harmonic transition-state theory on optB88-vdW//rev-vdW-DF2 run on *Hf(NH3)Br3 → *Hf(NH2)Br3 + *H on the Hf/N-terminated HfN(100) facet (remark: the same calculation in rev-vdW-DF2 missed its lab check on barriers; the barrier may be too low, as DFT didn't follow the whole path) finished: log10 of the rate constant of the forward reaction in s⁻¹ at 200 °C = 10.6, log10 of the rate constant of the forward reaction in s⁻¹ at 300 °C = 10.9, log10 of the rate constant of the forward reaction in s⁻¹ at 400 °C = 11.1, log₁₀(k_−1/s⁻¹), reverse step, per site with θ = 1 for each reacting adsorbate, T = 300 °C = -5.3
HSE06 run on C-on-O substitutional defect near the amorphous SiO2/amorphous InGaZnO4 heterointerface, 4.0 Å from interface 1 on the amorphous InGaZnO4 side (remark: one site in one model; shallow levels aren't counted; includes a wider rearrangement of the stack) finished: equilibrium trap charge state with EF at Ev of a-InGaZnO4 = 6 e, equilibrium defect charge in the n-type limit, EF = EC of amorphous InGaZnO4 = 4 e
r²SCAN+rVV10 run on adsorbate-free CoSi2(111) cut to expose an intact Si-Co-Si sandwich layer, surface Si atom (bonded to 3 Co and 3 Si, and to Cl of the adsorbate; 0.1 Å below the adsorbate-free surface's top heavy atom) beside reacted GaCl3 (split into Cl2Ga (on Co and Si) and Cl (on Co and Si)), 0.91 nm⁻² coverage (remark: other products may be lower) finished: Si-Co bond length (min) = 2.22 Å, longest Si–Co bond length = 2.34 Å, shortest Si-Si bond distance = 2.55 Å, longest Si–Si bond length = 2.61 Å, Si(surface)-Cl(adsorbate) bond distance = 2.16 Å
PBEsol on HSE06 geometries run on zinc-blende GaP (space group F-43m), Ga on P's site, charge +1, spin 3/2, about Td symmetry, nucleus: Ga with 4 Ga at 2.54 to 2.56 Å, part of the defect and with the most spin (remark: the ground state is unsure) finished: N↑ − N↓ in the atom's Voronoi cell = 0.738 electrons